Calculated properties

Within DD-PBE0 on HSE06 geometries, the V(Mg)–Al(Mg) pair in rock-salt magnesium oxide (charge 0, spin 1/2, about Cs symmetry, nucleus: O with 6 Mg at 2.08 to 2.16 Å, 2.92 Å from the atom with the most spin, mean of 2 alike) (remark: HSE06, which gave the structure, may spread the hole too far; its structure isn't quite that of the measured centre) is found to have an isotropic ¹⁷O hyperfine coupling a of -2.77 MHz, an axial ¹⁷O hyperfine coupling b (A∥ = a + 2b) of -4.44 MHz, a quadrupole coupling eQVzz/h of ¹⁷O of -0.65 MHz and a net spin on the atom (in its Voronoi cell) of 0.023 electrons.
Within harmonic transition-state theory on optB88-vdW//rev-vdW-DF2, the reaction IrCp(CO)2* + O* → Ir(cyclo[CCHCHCHCH])(CO)2* + OH* on Ir(111) precovered with 7.4 O per nm² (1.61 nm² surface supercell) (remark: the same calculation in rev-vdW-DF2 missed its lab check on clean surfaces' barriers; may be too fast, as any rise to the separated fragments isn't counted) is found to have a log10 of the forward rate constant in s⁻¹ (200 °C, per site at unit coverages) of -5.4, a log10 of the forward rate constant in s⁻¹ (300 °C, per site at unit coverages) of -2.2 and a log10 of the forward rate constant in s⁻¹ (400 °C, per site at unit coverages) of 0.0.
Within DFT-PBEsol, the band of the bend of SiH bonded to Ge and two Si (2 modes per cell) at the reacting site after the step SiH2* → SiH* + H* (bridging neighbouring atoms of two dimers in one row (Ge and Ge)) on (001)-oriented silicon (2×1 surface, bare apart from the active site) (2.4 nm² supercell) (remark: not checked against measurements; the product may have lower forms; rough, from few k-points) is found to have an infrared intensity (per cell, summed over both in-plane directions) of 980 km/mol.
Within DFT-r2SCAN, hexagonal titanium diboride [P6/mmm, hexagonal] (AlB2-type, (0001)[1-100] shear, other stress components relaxed) is found to have a strain energy (at 1.4% shear strain) of 1.4 meV/atom, a strain energy (at 3.5% shear strain) of 8.6 meV/atom, a strain energy (at 7% shear strain) of 34.0 meV/atom, a strain energy (at 10.5% shear strain) of 75.0 meV/atom, a strain energy (at 14% shear strain) of 129.6 meV/atom and a strain energy (at 17.5% shear strain) of 195.4 meV/atom.
A Ga atom (bonded to 4 O; 3.31 Å from the defect) at interstitial H (charge -1; as a hydroxyl; nearest metals Ga at 2.4 Å, Ga at 2.4 Å, Ga at 2.9 Å, Ga at 3.3 Å and Ga at 3.4 Å) in amorphous Ga2O3 was studied in DFT-r2SCAN (remark: not checked against measurements; a learned potential made the glass; metals trap two of the electrons; includes a lasting rearrangement of the glass; without the cell's charged background, about 0.2 eV higher per unit of positive charge; with the core hole its sign may differ), where its initial-state Ga 1s binding-energy shift (relative to its element's mean in the defect-free film) equals 0.28 eV and its initial-state Ga 1s binding-energy shift (relative to the same atom without the defect) equals 0.15 eV.
A Ga atom (bonded to 4 O; 3.08 Å from the defect) at an O vacancy holding one H (charge -1; as H on metal; the missing O was bonded to 1 In and 2 Ga; nearest metals Ga at 1.9 Å, Ga at 1.9 Å, Zn at 3.0 Å, Ga at 3.1 Å and Ga at 3.2 Å) in amorphous mixed oxide of indium, gallium and zinc in the atomic proportions 1:2:1 was studied in DFT-r2SCAN (remark: such values missed their lab check; a learned potential made the glass; it may ionize in a larger cell; metals trap two of the electrons, and in HSE06 such forms are almost never as stable as charge +1; includes a lasting rearrangement of the glass), where its quadrupole coupling C_Q of ⁷¹Ga equals 16.8 MHz and its field-gradient asymmetry η equals 0.82.
The Ti(Si)–As(Si) pair in 4H-silicon carbide (charge-state-specific ground-state geometry) was studied in DD-r2SCAN (remark: the pair may not be bound; not checked against measurements), where its lowest principal value of the elastic dipole (positive if it expands the crystal) (charge +1, Fermi level at the valence band top) equals 4.7 eV, its middle principal value of the elastic dipole (positive if it expands the crystal) (charge +1, Fermi level at the valence band top) equals 13.2 eV and its highest principal value of the elastic dipole (positive if it expands the crystal) (charge +1, Fermi level at the valence band top) equals 13.5 eV.
atomic N adsorbate on Si-terminated NbSi2(10-12) with a preadsorbed Si density of 3.9 per nm² (1.53 nm² surface supercell) was studied in rev-vdW-DF2 (remark: the surface itself rearranges; the search may have missed a lower arrangement of the layer), where its net Bader charge on the adsorbate equals -2.11 e, its work function change on adsorption equals 0.01 eV and its highest harmonic wavenumber of the adsorbate equals 856 cm-1.
Within r2SCAN+rVV10 on r2SCAN geometries, one impact of a neutral 25 eV Ar atom on clean W(110) dosed with 7.1 Cl atoms per nm² (incident along the normal, aimed at a point 0.1 Å from the highest atom, which is Cl, on a line that passes 0.08 Å from Cl 1.9 Å above the top and 1.30 Å from W 0.1 Å below the top, slab at 0 K, at the moment of the greatest force on the projectile) (remark: not checked against measurements; one trajectory, not a mean) is found to have a potential energy (relative to the slab at rest and the projectile far away) of 12.37 eV.
Within HSE06-D3(BJ)//r2SCAN+rVV10, the reaction B-O-H* + Sn(NMe2)4 → B-O-Sn(NMe2)3* + HNMe2 (next cycle's ligand exchange; following O-H* + BCl3 → O-BCl2* + HCl and then O-BCl2* + H2O → O-BCl(OH)* + HCl and then O-BCl(OH)* + H2O → O-B(OH)2* + HCl; the grafted B is bonded to one O of the surface) on α-cristobalite SiO2(101) with 4.9 single silanols per nm² (1.63 nm² cell) (remark: not checked against measurements) is found to have an adsorption energy before reaction (negative if bound) of -1.45 eV, a reaction energy (from the separated reactants to the separated products) of -0.70 eV, a reaction energy (from the separated reactants to the separated products, at the best site found) of -1.16 eV, a reaction energy (from the separated reactants to the adsorbed products, before desorption) of -2.16 eV and a desorption energy of the gaseous product of 1.46 eV.
Within binary-encounter-Bethe (BEB) theory on G0W0 levels//ωB97X-D3(BJ), gaseous MnCp(C2Me2)(CO) (name: (2-butyne)(carbonyl)(cyclopentadienyl)manganese) (remark: not checked against measurements; a ground state's spin is unsure) is found to have a peak total electron-impact ionization cross section of 30.3 Å² and an electron energy at the peak of the ionization cross section of 78 eV.
Within harmonic transition-state theory on rev-vdW-DF2, the reaction MoH2Cp2* → MoH2(cyclo[CCHCHCHCH])(Cp)* + H* on Mo(110) (remark: this method missed its lab check on barriers; it probably has a faster way to split) is found to have a log10 of the reaction probability per collision from the gas (300 °C) of 0.0.